Compound, Case, Functional, Remark, ¹⁷⁷Hf principal hyperfine coupling constant (smallest in magnitude) [MHz], ¹⁷⁷Hf A-tensor eigenvalue of intermediate magnitude [MHz], ¹⁷⁷Hf A-tensor eigenvalue of largest magnitude [MHz]
ferroelectric orthorhombic hafnium oxide, "C dopant on an O site neighboring H at an interstitial site, charge 0, spin 1/2, on the O site with 3 Hf at a mean 2.10 Å, about C1 symmetry, nucleus: Hf with 6 O at 2.05 to 2.27 Å and 1 C at 2.27 Å, 2.27 Å from the atom with the most spin", HSE06, this charge is never the stable one; the electron may be partly the host's own; the isotropic part lacks core polarization, 64.7, 64.9, 87.4